Calculated properties

| formula | symmetry | system | theory | result | experiment |
|---|---|---|---|---|---|
| monoclinic HZO(010) slab | #7 | d_slab = 15.1 Å | LDA | electron affinity 3.8 eV | - |
| monoclinic Co₆Ru | #12 | - | PBEsol | near-Fermi-level density of states (DOS, window half-width ≈ 0.2 eV) 1.461 states/eV per atom; degree of spin polarisation around EF -25.89 %; largest single-site spin moment (m_max) 1.554 μ_B | - |
| orthorhombic PbSiGe₂(100) slab | #31 | d_slab = 8.4 Å | PBE | ionisation energy 4.6 eV | - |
| hexagonal close-packed zinc(0001) slab | - | d_slab = 10.2 Å | PBE | surface energy σ 0.3 J m-2 | surface energy = 0.575 J/m² (hcp, single crystal, (0001) face, cleavage) |
| trigonal sulfur | #152 | - | GW (G0W0@PBE) | computed band gap Eg 3.1 eV | S (orthorhombic, Fddd): band gap = 2.6 eV |
| rhombohedral ZnMgO₂ | #160 | neutral Zn_Mg defect, +3% equibiaxial strain in (0001) ∥ cubic {111}, supercell size: 28 atoms, pure elemental reservoirs | SevenNet-l3i5 (machine-learned potential) | ΔEf 2.3 eV | - |
| hafnium ditelluride | - | 2D slab | PBE | WF 4.7 eV | - |
| trigonal ZrHfSe₂Te₂ | #164 | In_Hf defect, 1 in every 4 substituted | r2SCAN+rVV10 | near-Fermi-level density of states (DOS, window half-width ≈ 0.4 eV) 0.206 states/eV per atom | - |